DFT results

Calculations on an O atom (bonded to 2 Ga and 1 Zn; 3.02 Å from the defect) at interstitial H (charge +1; as a hydroxyl; nearest metals Ga at 2.4 Å, Zn at 2.6 Å, Ga at 2.6 Å, Ga at 3.1 Å and Zn at 3.1 Å) in InGaZnO4 in the amorphous phase with HSE06 on r²SCAN geometries (remark: such values missed their lab check; a learned potential made the glass) yield a C_Q(¹⁷O) of 5.19 MHz.

Calculations on EtI adsorbed on amorphous SiO2 with 4.1 OH per nm² (coverage 0.69 per nm², intact) with rev-vdW-DF2//r²SCAN+rVV10 (remark: the same calculation in r2SCAN+rVV10 missed its lab check; one small patch, and a learned potential made the glass; the surface is metastable, as it has a lower form) yield a binding energy to the surface (negative if bound) of -0.73 eV.